DFT results

crystal & space group & theory & heat of formation [eV per atom] \\
\hline
Rh3SnTa12 & No. 202 & r²SCAN & -0.25 \\